Computed values

At the RPBE//r2SCAN+rVV10 level, the reaction SiCl2(g) + H* → SiHCl2* (insertion in a surface bond) at a surface Si atom on H-covered Si(001)-2×1, strained by −1.5% in its plane (2.29 nm² cell) (remark: not checked against measurements) shows a precursor-state adsorption energy before reaction (negative = bound) of 0.34 eV and a reaction energy ΔE, separated reactants → product of -1.07 eV. According to r2SCAN+rVV10, the reaction SiH3Cl(g) → SiH3* + Cl* (dissociative adsorption) at neighbouring atoms of two dimers in one row (bare Ge and bare Ge) on otherwise H-covered Si(001)-2×1 (2.36 nm² cell) (remark: not checked against measurements) has a precursor-state adsorption energy before reaction (negative = bound) of -0.36 eV and a reaction energy ΔE, separated reactants → product of -1.91 eV. According to HSE06-D3(BJ)//r2SCAN+rVV10, the reaction O-Mo(NtBu)2(NMe2)* + NH3 → O-Mo(NtBu)2(NH2)* + HNMe2 (co-reactant's ligand exchange; following O-H* + Mo(NtBu)2(NMe2)2 → O-Mo(NtBu)2(NMe2)* + HNMe2; the grafted Mo is bonded to one O of the surface) on OH-terminated α-cristobalite SiO2(101), 4.9 single SiOH/nm² (1.63 nm² cell) (remark: not checked against measurements) has a precursor-state adsorption energy before reaction (negative = bound) of -0.67 eV, a reaction energy after desorption of the gaseous product, relative to the separated reactants of 0.36 eV, a reaction energy from separated reactants to separated products, best site found of 0.27 eV, an energy of the adsorbed products relative to the separated reactants, before desorption of -0.20 eV and a product desorption energy of 0.56 eV.